DFT results

We ran DFT-LDA on Bi₂CeLi₃ (space group P3̄m1) and found that its maximum atom-resolved spin moment is 0.911 μ_B. We ran WC on Cs2MnF2Cl4 (space group I4/mmm) and found that its maximum atom-resolved spin moment is 2.749 μ_B.